Computed values

According to r2SCAN meta-GGA, rhenium on the manganese site in CrB-type MnB (1 in every 12 substituted) has a DOS within ~0.4 eV of E_F of 0.366 states/eV per atom, a spin polarization near the Fermi level of 14.86 %, a total spin magnetic moment of the cell of 24.99 μ_B and a largest single-site spin moment (m_max) of 2.446 μ_B.

At the BEEF-vdW level, the (010) surface of ScSbTe3 [Pnma] (4.2 Å film) (remark: doubtful: it includes the strain energy of another functional's geometry) shows a surface energy of 0.27 J/m^2.